Computed values

According to DFT-r2SCAN, Hg substituting for In in InSnVBr6 in P312 (1 in 6) has a net μ<sub>spin</sub> per cell of 11.01 μB and a maximum local spin moment of 2.262 μB.

According to DFT-PBEsol, Ru-site Rh in FeSi-type ruthenium monosilicide in P2<sub>1</sub>3 (substituted fraction x = 1/16) (remark: doubtful) has a net μ<sub>spin</sub> per cell of 0.158 μB and a maximum local spin moment of 0.024 μB.

According to r²SCAN+D3(BJ)-ATM, Se-site Bi (site 1 of 2) in orthorhombic BeCdSe<sub>2</sub> in Pna2<sub>1</sub> (substituted fraction x = 1/16) has a net μ<sub>spin</sub> per cell of 1 μB and a maximum local spin moment of 0.198 μB.

According to DFT (LDA), Cr-site vanadium in rhombohedral Cr<sub>3</sub>InMg<sub>2</sub>S<sub>8</sub> in R-3m (substituted fraction x = 1/6) (remark: not the ground state; doubtful: the run may have ended in a false, metastable or unconverged electronic or spin state) has a net μ<sub>spin</sub> per cell of 15.04 μB and a maximum local spin moment of 3.239 μB.

At the DFT (LDA) level, Si substituting for Sb in KBaSb in F-43m (1 in 8) shows a net μ<sub>spin</sub> per cell of 0.997 μB and a maximum local spin moment of 0.163 μB.

At the r²SCAN+rVV10 level, N-site C (site 2 of 4) in trigonal In<sub>2</sub>NP in P3m1 (substituted fraction x = 1/12) (remark: doubtful) shows a net μ<sub>spin</sub> per cell of 0.183 μB and a maximum local spin moment of 0.034 μB.

At the r²SCAN+rVV10 level, Ti-site Bi (site 2 of 2) in orthorhombic HfO<sub>8</sub>SiTi<sub>2</sub> in Cmm2 (substituted fraction x = 1/4) (remark: doubtful) shows a net μ<sub>spin</sub> per cell of 0.500 μB and a maximum local spin moment of 0.083 μB.

According to rVV10, triclinic As<sub>2</sub>ClCu<sub>2</sub>F<sub>9</sub> in P1 (intermediate pair) (remark: not the ground state) has a net μ<sub>spin</sub> per cell of 4 μB and a maximum local spin moment of 0.724 μB.

At the DFT-r2SCAN level, a neutral Li interstitial in LiH2SeI in Pmma (40-atom cell) shows a net μ<sub>spin</sub> per cell of 1 μB and a maximum local spin moment of 0.065 μB.

According to DFT-PBEsol, Si-site Cr in orthorhombic Mg<sub>2</sub>SiO<sub>4</sub> (magnesium orthosilicate) in Cmc2<sub>1</sub> (substituted fraction x = 1/6) has a net μ<sub>spin</sub> per cell of 2 μB.

According to mBJ, a neutral Si-on-S antisite in V2SiN2S2 in P-6m2 (28-atom cell) (remark: doubtful: the moment doesn't fit the electron count, so bands are partly filled on this k-mesh) has a net μ<sub>spin</sub> per cell of 0.875 μB and a maximum local spin moment of 0.247 μB.

According to DFT-PBEsol, P-site Ge (next to 2 Al and 2 B) in monoclinic Al<sub>3</sub>B<sub>2</sub>GaP<sub>6</sub> in C2 (substituted fraction x = 1/18) (remark: doubtful: the moment doesn't fit the electron count, so bands are partly filled on this k-mesh) has a net μ<sub>spin</sub> per cell of 0.852 μB and a maximum local spin moment of 0.107 μB.